wurtzite AlN (space group P6_3mc), complex formed by a Ca dopant on an Al site and a N vacancy, charge -1, spin 1/2, about C1 symmetry, nucleus: N with 4 Al at 1.88 Å, 1.88 Å from the atom with the most spin by hybrid DFT (HSE06) => principal ¹⁴N hyperfine value (smallest in size) 14.4 MHz, principal ¹⁴N hyperfine value (middle in size) 14.7 MHz, principal ¹⁴N hyperfine value (largest in size) 19.6 MHz, core-polarization part of the isotropic ¹⁴N hyperfine coupling -1.29 MHz